With vdW-DF-cx, we obtain for NiPtIr₂ (I4̄m2, No. 119) (+1.5% biaxial strain parallel to (001), zero out-of-plane strain) a N(E) within ~0.2 eV of EF of 1.240 states/eV per atom, an average Fermi velocity of 3.261 10⁵ m/s, a strain energy of 14.12 meV per atom and an average in-plane normal stress (+ tensile, − compressive) of 9.830 GPa.
Calculations on Sc3Ir2Cu (P4/mmm) with hybrid DFT (HSE06) (remark: doubtful) yield a N(E) within ~0.2 eV of EF of 0.307 states/eV per atom.